DFT results

SiH3N(CH3)2 adsorbed on Si-terminated C54-TiSi2(111) precovered with 8.8 CH3 per nm², 1.36 nm² cell
functional: rev-vdW-DF2
remark: the surface itself rearranges; an adsorbed state may be short-lived; it may split as it lands; may include a further rebuilding of the surface
adsorbate C–N bond length: 1.46 angstrom
adsorbate N–Si bond length: 1.74 angstrom
largest Si-H bond length inside the adsorbate: 1.50 angstrom